DFT results

gas-phase ligand exchange Rh(C2H4)2(acac) + Al(CH3)3 → Rh(C2H4)2(CH3) + Al(acac)(CH3)2, acac: acetylacetonate by ωB97M-V//ωB97X-D3(BJ) (remark: not checked against measurements; one step's saddle wasn't found in DFT; a far lower saddle may exist) → singlet TS enthalpy at 298 K with respect to the isolated reactants (step 2 of 2) -73.9 kJ/mol
gas-phase ligand exchange Ir(acac)(CO)2 + Zn(C2H5)2 → Ir(C2H5)(CO)2 + Zn(C2H5)(acac), acac: acetylacetonate by r²SCAN-D4//ωB97X-D3(BJ) (remark: not checked against measurements; DFT didn't confirm the whole path; the saddle lies below the separated products; part of the path wasn't followed, so the barrier may be higher) → Δ‡H at 298 K referenced to the separated reactants (singlet reaction path) 12.7 kJ/mol
formation of RuH2(C6H6) from Ru(C6H6) and H2 by gas-phase oxidative addition by CCSD(T)//ωB97X-D3(BJ) (ωB97X-V for some structures) (remark: the same calculation in ωB97M-V missed its lab check on activation energies; DFT didn't confirm the whole path; a large T1 diagnostic; its basis overbinds saddles with such heavy atoms, so the barrier is probably too low) → enthalpy of the transition state at 298 K relative to the separated reactants for step 2 of 2 on the triplet pathway -54.5 kJ/mol
bimolecular gas-phase exchange WF6 + BH3 → WHF5 + BH2F by ωB97M-V//ωB97X-D3(BJ) (ωB97X-V for some structures) (remark: not checked against measurements) → singlet TS enthalpy at 298 K with respect to the isolated reactants (step 2 of 2) 18.8 kJ/mol
insertion reaction RhCl(CO)2 + SiF2 → Rh(SiClF2)(CO)2 in the gas phase by CCSD(T)//ωB97X-D3(BJ) (remark: the same calculation in ωB97M-V missed its lab check on activation energies; its basis overbinds saddles with such heavy atoms, so the barrier is probably too low) → singlet TS enthalpy at 298 K with respect to the isolated reactants (step 2 of 2) -179.9 kJ/mol
the gas-phase oxidative addition Ir(EtCp) + CH4 → IrH(EtCp)(CH3) by ωB97M-V//ωB97X-D3(BJ) (remark: this method missed its lab check on activation energies; DFT didn't confirm the whole path; strong spin-orbit coupling is left out) → enthalpy of the transition state at 298 K relative to the separated reactants for step 2 of 2 on the triplet pathway -63.4 kJ/mol
bimolecular gas-phase exchange BBr3 + BH3 → BHBr2 + BH2Br by ωB97M-V//ωB97X-D3(BJ) (remark: not checked against measurements) → singlet TS enthalpy at 298 K with respect to the isolated reactants (step 1 of 2) -11.2 kJ/mol
bimolecular gas-phase exchange HfCl4 + SiH2Cl2 → HfHCl3 + SiHCl3 by ωB97M-V//ωB97X-D3(BJ) (remark: not checked against measurements; a lower saddle may exist) → singlet TS enthalpy at 298 K with respect to the isolated reactants (step 2 of 2) 103.1 kJ/mol